With HSE06 on r2SCAN geometries, we obtain for an In atom (neighbours O at 2.06, 2.12, 2.16, 2.29 and 2.38 Å; H at 1.87 Å; nearest metal In at 3.23 Å; 1.87 Å from the defect) at an O vacancy holding one H (charge +1; as H on metal; the missing O was bonded to 4 In; nearest metals In at 1.9 Å, In at 2.1 Å, In at 2.4 Å, In at 2.6 Å and In at 3.3 Å) in amorphous ternary oxide containing indium and zinc in a mole ratio of 2 to 1 (remark: such values missed their lab check, which had only other elements; a learned potential made the glass) a ¹¹⁵In C_Q of -223 MHz and an electric-field-gradient (EFG) asymmetry η of 0.45. Calculations on a free-standing 1.88 nm thick (001) film of IrSi (Pnma) (24 atomic layers, both faces Si-terminated and cut 0.89 Å above the next Ir layer, 300 K, current along [100]) with RPBE on rescaled r2SCAN geometries (remark: not checked against measurements) yield a ballistic Landauer conductance per width of 3.86 G₀/nm, a Sharvin conductance per unit cross section GSh/A of 0.157 ×10¹⁵ S/m², a ballistic conductance per unit area normalised by its bulk value of 0.798 and a (σ/τ)/(σ/τ)_bulk at equal constant τ of 0.519. With HSE06//r2SCAN+rVV10, we obtain for the reaction OH(surface) + HBr(g) → Br(surface) + H2O(g) on m-ZrO2(001) with 7.5 bridging OH nm⁻², after Br substitution of 5.6 OH nm⁻² (surface area of 1.07 nm² per cell) (remark: not checked against measurements) an avg. reaction energy, zero to current coverage of 0.05 eV and a mean energy change of the reaction on going from 3.7 nm⁻² to this coverage of 0.16 eV. Calculations on AbC/AbC-stacked ZrSSe over HfSe2 (S, Zr and Se planes from the bottom up) (stacking sequence read from the bottom up, capital letters denote anions, lattice-matched by strain) with LDA (remark: not checked against measurements; rough, as the gap is nearly or fully closed) yield a theoretical band gap of 0.14 eV.